1. HfO₂(1̄11) (monoclinic, hydroxylated, 2.3 terminal OH nm⁻² + 2.3 bridging OH nm⁻²), surface Hf atom (bonded to 6 O, and to O of the adsorbate; 1.9 Å below the adsorbate-free surface's top heavy atom; one of 2 alike) beside intact adsorbed tricarbonyl(1,3-cyclohexadiene)ruthenium, θ = 0.76 nm⁻²: PBEsol ΔSCF on r2SCAN+rVV10 geometries (remark: its lab check passed, but had no case like this; its calibration, in a metal, may not carry over; less sure for a transition metal in a compound) Hf 4f7/2 binding energy (referenced to the vacuum level of the adsorbate-free surface, calibrated to one measured line) 21.17 eV